Simulation summary

Within r2SCAN with half a core hole, an O atom (neighbours Ga at 1.89 Å (which has 5 O), In at 2.16 Å (5 O), In at 2.26 Å (5 O), In at 2.26 Å (6 O)) in low-density amorphous InGaZnO$_{4}$ (5.24 g/cm³) (defect-free, quenched sample 6, 1 eV broadening, energy scale calibrated to ZnO's measured peak) (remark: such values missed their lab check; a learned potential made the glass) is found to have an onset energy of the oxygen K-edge NEXAFS spectrum at the 0.25 Mb level of 531.91 eV, a center of gravity of the O K-edge absorption from 528 to 548 eV of 538.62 eV, an E$_{peak}$ (O K-edge XAS, peak 1 of 2) of 534.7 eV and an O K-edge absorption peak energy (2nd of 2 peaks) of 537.3 eV.